Crystal & Symmetry & Case & Theory & Remark & Work function φ [eV] \\
\hline
Ru2PtCuAl2 & Cmmm, no. 65 & (010) surface plane, t_film = 12.6 Å & mBEEF & - & 5.00 \\
Ga$_2$CuPd$_3$ & No. 123 & (110) surface, film thickness 6.6 Å & HSE06 & - & 4.79 \\
TiNi & No. 62 & (010) surface, film thickness 4.1 Å & LDA & - & 4.12 \\
CuAl$_2$ & - & slab cut parallel to the (010) plane, approx. thickness: 8 Å, orientation: {110} (parent cubic basis) & HSE06 & - & 4.27 \\
GaCuU & No. 194 & (10$\bar{1}$0) surface, film thickness 15.8 Å & PBEsol+SOC & - & 4.63 \\
PdPtZr$_6$ & No. 139 & (100) surface, film thickness 11.7 Å & LDA & - & 3.46 \\
RhMoTaTi & No. 216 & (110) surface, film thickness 11.1 Å & r²SCAN+SOC & - & 4.58 \\
Al$_4$Cu$_2$Ag & No. 166 & (0001) surface, film thickness 15.3 Å & SG4 & - & 3.94 \\
TiZrMg$_2$ & - & slab cut parallel to the (110) plane, slab thickness of about 8 Å & mBEEF & - & 3.56 \\
CuAgBa$_2$ & No. 11 & (010) surface, film thickness 4.6 Å & r2SCAN & - & 2.33 \\
Bi$_2$In$_3$Ba & No. 12 & (001) surface, film thickness 7.9 Å & rev-vdW-DF2 & - & 3.09 \\
Al$_2$PAs & No. 187 & (11$\bar{2}$0) surface, film thickness 5.5 Å & LDA & doubtful & 5.54 \\